Calculated properties

r2SCAN (VASP) run on Ag (space group Fm-3m), Hf on Ag's site at the coherent twin boundary on (111) (remark: this method missed its lab check; no larger than its uncertainty) finished: Δγ per 1% of sites (dilute random solution estimate) = 0.3 mJ/m²
DFT (r2SCAN) run on Ti (titanium) (space group P63/mmc), substitutional Os solute on the Ti site at the (0001) deformation fault (I2) (remark: this method missed its lab check; a lower structure may be missing; this method probably overstates the magnetism) finished: Δγ per 1% of sites (dilute random solution estimate) = -12.9 mJ/m²
DFT (r2SCAN) run on Hf (hafnium) (space group P63/mmc), substitutional Rh solute on the Hf site at the (0001) deformation fault (I2) (remark: this method missed its lab check; a lower structure may be missing) finished: Δγ per 1% of sites (dilute random solution estimate) = -10.5 mJ/m²
r2SCAN (VASP) run on Au (gold) (space group Fm-3m), Ga substituting for Au at the (111) coherent twin boundary (remark: this method missed its lab check) finished: Δγ per 1% of sites (dilute random solution estimate) = -1.3 mJ/m²